compound	symmetry	case	theory	remark	ΔE$_f$ [eV]
tetragonal FePtNi$_6$	#123	neutral Ni on the Pt site, 32-atom supercell, referenced to the pure elements	PET-OMat-S (machine-learned potential)	-	0.3
trigonal In$_2$Ga$_3$AlP$_6$	#156	neutral Ga vacancy (site 3 of 3), 36-atom supercell, referenced to the pure elements	PBEsol	doubtful	4.4